DFT results

## SiC [F-43m], interstitial Si at the C core of the Lomer edge dislocation, Burgers vector 1/2⟨110⟩, line along ⟨110⟩, glide plane (001), core structure: 5/7 ring, one defect per 12.3 Å of line
r2SCAN results
remark: this method missed its lab check in Si; may be much too strong, as the cell's other dislocations add to the shear; an electronic state is unsure; the crystal between the cell's cores is strongly sheared
binding energy to the dislocation (positive if they attract, Fermi level 0.34 eV above the valence band): 2.90 eV
binding energy to the dislocation (positive if they attract, Fermi level 1.66 eV above the valence band): 5.56 eV